DFT results

(010)-oriented TiGe$_{2}$O$_{6}$ surface [Pnnm, #58] | r2SCAN | surface formation energy 1.10 J m-2
(21-1)-oriented CuTaO$_{3}$ surface [P2$_{1}$/c, #14] | r2SCAN+U+rVV10 | surface formation energy 1.04 J m-2
(110)-oriented Si$_{2}$BC$_{2}$P surface [Cmc2$_{1}$, #36] | r2SCAN+rVV10 | surface formation energy 2.74 J m-2
PdIr2O6 [P42/mnm], (110) surface | r2SCAN | surface formation energy 1.36 J m-2
(001)-oriented Ba$_{2}$IrO$_{4}$ surface [C2, #5] | r2SCAN (remark: perhaps lowered by a distortion) | surface formation energy 0.89 J m-2
(103)-oriented UCo$_{2}$B$_{2}$ surface [I4/mmm, #139], no spin | PBEsol | surface formation energy 2.41 J m-2
Ta4Re3Pd [P4/mmm], (113) surface | r2SCAN | surface formation energy 2.96 J m-2
(20-1)-oriented Ba$_{3}$NF$_{3}$ surface [P2$_{1}$/m, #11] | r2SCAN | surface formation energy 0.27 J m-2
RbCdCl3 [Pnma], (101) surface | r2SCAN+rVV10 (remark: perhaps lowered by a distortion) | surface formation energy 0.37 J m-2
(10-11)-oriented Hf$_{5}$Ge$_{3}$Si surface [P6$_{3}$/mcm, #193] | r2SCAN | surface formation energy 1.94 J m-2
Y3Ni2 [C2/m], (001) surface | r2SCAN | surface formation energy 0.80 J m-2
(110)-oriented K$_{2}$In$_{2}$GeSe$_{6}$ surface [Cc, #9] | r2SCAN+rVV10 | surface formation energy 0.31 J m-2
(010)-oriented PdV$_{2}$O$_{6}$ surface [P-1, #2] | r2SCAN+U+rVV10 | surface formation energy 0.94 J m-2
(110)-oriented Ta$_{3}$Si$_{2}$ surface [I-42m, #121] | r2SCAN | surface formation energy 2.19 J m-2
Ca2LaYGa2O8 [P21/m], (100) surface | r2SCAN | surface formation energy 1.32 J m-2
Zr3Ir3SiP2 [P-62m], (20-21) surface | PBEsol | surface formation energy 2.02 J m-2